Simulation summary

4H-SiC (P6$_3$mc), interstitial Si, 4H polytype, 0 charge state, Si site with 4 C neighbors at 1.89–1.90 Å by r²SCAN (remark: such values missed their lab check) -> C 1s core-electron binding energy shift ΔCEBE referenced to defect-free bulk (initial-state model, mean of 2 atoms at a distance of 1.8 Å from the defect centre) 1.12 eV, initial-state C 1s BE shift vs. pristine bulk (one atom at 2.3 Å from the defect center, lower-valued of 2 distinct environments there) -0.02 eV, C 1s BE shift vs. defect-free bulk in the initial-state approximation (single atom 2.3 Å from the defect centre, higher-valued of 2 environments at this distance) 0.30 eV, C 1s core-electron binding energy shift ΔCEBE referenced to defect-free bulk (initial-state model, mean of 2 atoms at a distance of 3.5 Å from the defect centre) 0.29 eV, C 1s XPS binding energy shift from the pristine host (initial-state approximation, one atom 3.7 Å away from the defect center) 0.04 eV